PET-OMat-S (machine-learned potential) run on PbZn₄S₃Se₂ (No. 12) finished: heat of formation = -0.5 eV atom⁻¹
DFT-HSE06 run on SnSe (No. 139), at 2 gigapascals finished: N(E) within ~0.2 eV of E_F = 0.076 states/eV per atom
PET-OMat-S (machine-learned potential) run on Nb3Co2Ga3 (P-62m) finished: elastic tensor component C44 = 79.59 GPa, isotropic Poisson ratio (VRH) = 0.353, polycrystalline longitudinal elastic wave velocity v_l = 5.230 km s⁻¹, S-wave velocity of the polycrystalline material = 2.491 km s⁻¹, Θ_D (elastic) = 335.0 K
DFT-PBEsol run on Ca₂YN₂ (No. 12) finished: theoretical E_g = 0.0 eV
DFT-PBEsol run on AlP (No. 136), -1.5% strain applied along the [001] axis finished: theoretical lowest direct bandgap = 1.990 eV; vs measured: unstrained AlP (F-43m): smallest direct gap 3.6 eV (298 K, at zone centre)
r²SCAN+SOC run on ordered AgSi₀.₅Sn₀.₅ (No. 123) finished: heat of formation = 0.4 eV atom⁻¹
DFT-PBEsol run on PbMgSSe (No. 160) finished: Θ_D (elastic) = 267.0 K
DFT (LDA) run on CrMo₂Os₆Si₃ (No. 71) finished: N(E) within ~0.4 eV of E_F = 0.898 states/eV per atom
DFT-r2SCAN run on ordered In₀.₅Ga₀.₅As (No. 8) finished: heat of formation = -0.4 eV atom⁻¹
DFT-HSE06 run on ordered Mg₀.₂Zn₀.₈S₀.₂Te₀.₈ (No. 82) finished: theoretical E_g = 2.4 eV
MS-B86bl run on TiAg2Sb (P4/mmm), on the lattice of TiCu2Sb finished: N(E) within ~0.2 eV of E_F = 0.426 states/eV per atom, average band velocity magnitude at E_F = 4.728 10⁵ m/s
DFT-HSE06 run on Sc₂InN₃ (No. 164) finished: theoretical E_g = 2.1 eV
rVV10 run on ZrHf₂S₂Se₄ (No. 156), in the unit cell of ZrPt₂S₂Se₄ (remark: without LO-TO splitting) finished: maximum zone-center phonon frequency (no LO-TO splitting) = 312 1/cm
DFT-PBEsol run on B2 MgY (Pm-3m) finished: bulk elastic modulus = 43 GPa; vs measured: bulk modulus 42 GPa (Voigt average from measured stiffnesses)
DFT-PBEsol run on Sr₃Al₂O₆ (No. 139) finished: heat of formation = -3.0 eV atom⁻¹; vs measured: Sr3Al2O6 (Pa-3): formation enthalpy -3544.7 kJ/mol, or -3.3398 eV/atom (298 K)
r²SCAN+SOC run on Pt₅AlGa (No. 123) finished: N(E) within ~0.2 eV of E_F = 0.647 states/eV per atom
DFT-HSE06 run on LiZnNO₄ (No. 82) (remark: without LO-TO splitting) finished: maximum zone-center phonon frequency (no LO-TO splitting) = 1030 1/cm
LDA+SOC run on chalcopyrite AgGaS₂ (No. 122), (001)-plane biaxial strain: -4.5%, cell clamped out of plane finished: theoretical E_g = 1.1 eV; vs measured: unstrained AgGaS2 (chalcopyrite, I-42d): band gap 2.69 eV (300 K, direct)
DFT-r2SCAN run on SrPbSeO6 (P312), on the lattice of SrPbTeO6 (remark: without LO-TO splitting) finished: maximum zone-center phonon frequency (no LO-TO splitting) = 635 1/cm
DFT-PBEsol run on MgCdZnTeO₆ (No. 146) finished: lowest ω_opt(Γ) (< 0 if imaginary) = 111.4 1/cm, orientationally averaged electronic relative permittivity ε_r,∞ = 4.314, polarization-averaged long-wavelength refractive index = 2.077, birefringence (n_e − n_o) = -0.061
PET-OMat-S (machine-learned potential) run on MAX-phase Nb₂GeC (remark: without LO-TO splitting) finished: maximum zone-center phonon frequency (no LO-TO splitting) = 597 1/cm
DFT-HSE06 run on ordered Zn₀.₅Hg₀.₅S (No. 31), +1.5% equibiaxial strain in (001) finished: volume per atom = 24 Å3/atom
DFT-r2SCAN run on 33R-SiC (R3m), -1.5% biaxial strain in the (0001) plane finished: theoretical lowest direct bandgap = 3.524 eV; vs measured: unstrained SiC (cubic, F-43m): smallest direct gap 6.0 eV (300 K)
DFT-HSE06 run on Cs₂RbAsF₆ (No. 225) finished: volume per atom = 21 Å3/atom